First-principles data

crystal, symmetry, system, functional, remark, highest-frequency Γ mode without LO–TO splitting [1/cm]
CrNi3Zn2, P4/mmm, at the lattice parameters of MoNi3Zn2, GGA-PBEsol, without LO-TO splitting, 259
HfTiWSn, P4mm, -, PET-OMat-S (machine-learned potential), without LO-TO splitting, 258
Al2Bi3Ga3P2, R3m, -, r²SCAN, without LO-TO splitting, 406
ClF3, Cmc2_1, -, MACE-MPA-0+D3(BJ) (machine-learned potential), doubtful: it relaxed to a cell whose proportions differ from the given one's by over 8%; without LO-TO splitting, 691
In5Sb3S3, Pmm2, -, r²SCAN, without LO-TO splitting, 365
KTlS3, Cmc21, +3.38% shear strain between [001] and [010], GGA-PBEsol, without LO-TO splitting, 442
AuO2Sc, P6_3/mmc, +0.5% biaxial strain parallel to (0001), GGA-PBEsol, without LO-TO splitting, 693
MgMoSe4, P2/c, -, r²SCAN, without LO-TO splitting, 278